First-principles data

Within r2SCAN+rVV10, iPrOH adsorbed on bare Ru(0001) (coverage 0.99 per nm², intact) is found to have a shortest interfacial O-Ru bond, adsorbate O to substrate Ru of 2.24 angstrom, a largest C-O bond length change, adsorbed minus free molecule of 0.029 angstrom, a largest change in C-C bond length on adsorption of -0.014 angstrom and a largest C-H bond length change, adsorbed minus free molecule of 0.010 angstrom.

Si(nPr)(OMe)3 adsorbed on bare RuO2(110) (coverage 0.85 per nm², intact) was studied in r2SCAN+rVV10 (remark: the slab's magnetism is unchecked; the slab's magnetism is probably much exaggerated), where its shortest interfacial O-Ru bond, adsorbate O to substrate Ru equals 2.17 angstrom, its largest Si-O bond length change, adsorbed minus free molecule equals 0.056 angstrom, its largest C-O bond length change, adsorbed minus free molecule equals 0.037 angstrom and its largest Si-C bond length change, adsorbed minus free molecule equals -0.015 angstrom.